DFT results

compound & system & method & result \\
\hline
Al2O3 & recoiling O atom, corundum structure, bonded to 4 Al, 190-atom cell at 0 K, kicked along [-0.23 1 -0.77 0.51], 55° from pointing at a bonded neighbour, on a line that passes 0.7 Å from the O atom 2.6 Å ahead & r²SCAN molecular dynamics & greatest kinetic energy of any other atom (after a recoil of 11.9 eV) 1.8 eV; greatest kinetic energy of any other atom (after a recoil of 14.3 eV) 2.4 eV; greatest kinetic energy of any other atom (after a recoil of 17.2 eV) 2.9 eV; greatest kinetic energy of any other atom (after a recoil of 20.6 eV) 3.1 eV; greatest kinetic energy of any other atom (after a recoil of 24.8 eV) 6.5 eV; greatest kinetic energy of any other atom (after a recoil of 29.7 eV) 4.4 eV \\
Si3N4 & PKA on the Si sublattice, β-Si3N4 type, PKA coordinated by 4 N, 182-atom supercell, 0 K, recoil direction about 3° from [11-20] and 25° from the direction to a bonded neighbor, impact parameter 0.7 Å with the N atom 1.6 Å ahead & r²SCAN molecular dynamics & greatest kinetic energy of any other atom (after a recoil of 39.1 eV) 13.4 eV; greatest kinetic energy of any other atom (after a recoil of 42.8 eV) 14.7 eV \\